Calculated properties

crystal	space group	system	method	remark	result
cubic Mo	Im-3m, No. 229	freestanding [111]-oriented nanowire, 2.11 nm in diameter,, 61 atoms per repeat	r2SCAN	-	density of states at the Fermi level 0.699 states/(eV atom)
gas-phase ligand exchange Rh(C2H4)2(acac) + Al(CH3)3 → Rh(C2H4)2(CH3) + Al(acac)(CH3)2	-	acac: acetylacetonate	r2SCAN-D4//ωB97X-D3(BJ)	not checked against measurements; one step's saddle wasn't found in DFT; a far lower saddle may exist	transition-state enthalpy at 298 K (relative to the separated reactants, singlet path, step 2 of 2) -73.4 kJ/mol